Simulation summary

VWO₄ in #33 was studied in r2SCAN+U shifted to the HSE06 gap, where its refractive index at 589 nm (along a) equals 1.73, its refractive index at 589 nm (along b) equals 2.54 and its refractive index at 589 nm (along c) equals 2.37.
Within r2SCAN+U shifted to the HSE06 gap, CoV₃O₈ in #1 is found to have a refractive index at 589 nm (at 40° from c) of 2.03, a refractive index at 589 nm (at 42° from b) of 2.07 and a refractive index at 589 nm (at 12° from a) of 2.08.
YZnSbO in #129 was studied in r2SCAN shifted to the HSE06 gap, where its refractive index at 589 nm (across c) equals 3.94 and its refractive index at 589 nm (along c) equals 3.64.
Within r2SCAN+rVV10 shifted to the HSE06 gap, Tb₇MnI₁₂ in #148 is found to have a refractive index at 589 nm (across c) of 2.35 and a refractive index at 589 nm (along c) of 2.55.